Calculations on a bilayer of H-MoSTe (Te-Mo-S from the bottom) on H-MoSTe (S-Mo-Te from the bottom) in AbA CbC stacking (sites lettered from the bottom, anions in capitals) with rev-vdW-DF2 (remark: not checked against measurements) yield an interlayer shear mode of rigid layers of 6.0 cm⁻¹ and an ω_LBM (rigid layers) of 25.7 cm⁻¹.

With r2SCAN+rVV10//rev-vdW-DF2, we obtain for the reaction Ru(Me-amd)2* → Ru(Me-amd)* + Me-amd* on Al/Ru-terminated RuAl(110) (Me-amd: N,N'-dimethylacetamidinate) (remark: the same calculation in rev-vdW-DF2 missed its lab check; the barrier may be far too high, as the path may not begin at the reactant's lowest pose; the slab's lower magnetic state isn't used) a forward activation barrier from the adsorbed reactant of 1.93 eV.

Calculations on a C atom (in C2H6AlO; bonded to 3 H and C) of the adsorbed product of the step O-AlEt2* + H2O → O-AlEt(OH)* + C2H6 (earlier: AlEt3 monomer binds at O-H and loses Et as C2H6) on amorphous InGaZnO4 surface at a coverage of 6.9 OH per nm² (coverage 0.86 per nm²) with r2SCAN on r2SCAN+rVV10 geometries (remark: one small patch, and a learned potential made the glass; the surface is metastable, as it has a lower form; the product may have lower forms) yield a Q_Bader of C (ground state) of 0.03 e, a final-state Bader charge of C, including the core-hole charge of -1.06 e and a gain in QTAIM electron population of the adsorbate due to the core hole (exaggerates the charge transfer) of 0.07.

With r2SCAN, we obtain for an O atom (bonded to 2 In and 1 Ga; 2.59 Å from the defect) at an O vacancy holding one H (charge +1; as H on metal; the missing O was bonded to 1 In and 2 Ga; nearest metals Ga at 1.6 Å, In at 2.2 Å, Ga at 2.8 Å, In at 3.4 Å and Ga at 3.6 Å) in amorphous In-Ga oxide (In:Ga = 1:1) (remark: not checked against measurements; a learned potential made the glass; includes a lasting rearrangement of the glass; without the cell's charged background, about 0.2 eV higher per unit of positive charge; with the core hole its sign may differ) an initial-state O 1s core-level binding energy shift relative to the O average in the defect-free film of 0.19 eV and an initial-state O 1s core-level shift (CLS) from the same atom's binding energy in the pristine structure of 0.18 eV.